First-principles data

KHgClF₂ in No. 6 by r2SCAN -> ρ 4.89 g/cm³, cohesive energy of the solid 2.79 eV per atom
Ba2Os3Ir9P4 in I4mm by r2SCAN -> ρ 14.43 g/cm³, cohesive energy of the solid 6.40 eV per atom, DOS at the Fermi level 0.58 per eV per atom
CuCl₄ in No. 14 by r2SCAN -> ρ 2.73 g/cm³, E_compound − E_competing phases 42 meV/atom, cohesive energy of the solid 2.27 eV per atom
KLaPdO₃ in No. 12 by PBE -> ρ 5.55 g/cm³, E_compound − E_competing phases 8 meV/atom, cohesive energy of the solid 5.00 eV per atom
KLi₂PS₄ in No. 121 by r²SCAN+rVV10 -> ρ 2.10 g/cm³, E_compound − E_competing phases -23 meV/atom, cohesive energy of the solid 3.63 eV per atom
IrSiS in No. 14 by r2SCAN -> ρ 8.88 g/cm³, cohesive energy of the solid 5.56 eV per atom
Zr₈Co₉Sb₈ in No. 216 by r2SCAN -> ρ 8.20 g/cm³, E_compound − E_competing phases 71 meV/atom, cohesive energy of the solid 5.00 eV per atom, DOS at the Fermi level 0.17 per eV per atom
CaMnO(AsO₄) in No. 15 by r²SCAN+U -> ρ 4.31 g/cm³, E_compound − E_competing phases -12 meV/atom
Na₅AuSb₂ in No. 166 by r2SCAN -> ρ 4.22 g/cm³, cohesive energy of the solid 2.29 eV per atom
KBaLaI₆ in No. 43 by r2SCAN -> ρ 3.47 g/cm³, cohesive energy of the solid 3.42 eV per atom
Lu₃Ru₉Ge₂B₄ in No. 191 by r2SCAN -> ρ 10.62 g/cm³, E_compound − E_competing phases 36 meV/atom, cohesive energy of the solid 6.16 eV per atom, DOS at the Fermi level 0.75 per eV per atom
CuBr (copper(I) bromide) in No. 218 by r²SCAN+D4 -> ρ 5.81 g/cm³, E_compound − E_competing phases 163 meV/atom [measured: CuBr (F-43m): density = 5.05 g/cm³]
CsNiO₂ in No. 140 by r2SCAN -> ρ 5.43 g/cm³, E_compound − E_competing phases 362 meV/atom, cohesive energy of the solid 3.72 eV per atom, DOS at the Fermi level 0.44 per eV per atom
Pu3Pb in Pm-3m by r2SCAN -> ρ 13.97 g/cm³, E_compound − E_competing phases -169 meV/atom, cohesive energy of the solid 3.60 eV per atom, DOS at the Fermi level 2.31 per eV per atom
Hg2Cd3O5 in Cmcm by r2SCAN -> ρ 9.35 g/cm³, E_compound − E_competing phases 28 meV/atom, cohesive energy of the solid 2.74 eV per atom
CaCdPb in No. 189 by PBE -> ρ 6.93 g/cm³, E_compound − E_competing phases -21 meV/atom, cohesive energy of the solid 2.26 eV per atom, DOS at the Fermi level 0.23 per eV per atom
double perovskite tricalcium tungstate by r2SCAN -> ρ 5.17 g/cm³, E_compound − E_competing phases 8 meV/atom, cohesive energy of the solid 6.19 eV per atom
TlVCl₃ in No. 194 by r²SCAN+U -> ρ 4.74 g/cm³, E_compound − E_competing phases -23 meV/atom
Na₄FeO₃ in No. 9 by r2SCAN -> ρ 2.75 g/cm³, E_compound − E_competing phases 62 meV/atom, cohesive energy of the solid 3.61 eV per atom [measured: density = 2.75 g/cm³ (single crystal)]
LuGaO₃ in No. 161 by r2SCAN -> ρ 8.71 g/cm³, E_compound − E_competing phases 87 meV/atom, cohesive energy of the solid 6.06 eV per atom [measured: LuGaO3 (phase not stated): density = 8.8 g/cm³]
HfMo2O8 in P-3m1 by r²SCAN+D4 -> ρ 4.71 g/cm³
TaOF₃ (tantalum oxytrifluoride) in No. 160 by r²SCAN+rVV10 -> ρ 5.19 g/cm³, E_compound − E_competing phases 69 meV/atom, cohesive energy of the solid 6.14 eV per atom
MgZr₃I₆ in No. 148 by r²SCAN+D3 -> ρ 5.42 g/cm³, E_compound − E_competing phases 205 meV/atom
HfNiPdAl in P4/nmm by r2SCAN -> ρ 10.24 g/cm³, cohesive energy of the solid 5.41 eV per atom, DOS at the Fermi level 0.61 per eV per atom